When Ca2Pt5AuAl4 (No. 65) is calculated with r²SCAN, the mean bond length at the Au site for 8-fold coordination is 2.707 Å.
When Ca2PtAu5Al4 (No. 65) is calculated with r²SCAN, the mean bond length at the Au site for 8-fold coordination is 2.743 Å.